Computed values

Task: estimate the SCAN result for Au2Cs3I (P4/mmm).
Answer: theoretical VBM–CBM gap 2.22 eV